First-principles data

Hf2Ti3CN4 (space group C2/m) (+3% equibiaxial strain in (100), other strain components zero) was studied in DFT (LDA), where its density of states within about 0.2 eV of the Fermi energy equals 0.375 states/eV per atom, its strain energy equals 38.63 meV/atom and its half-trace of the in-plane stress tensor (compression negative) equals 19.00 GPa.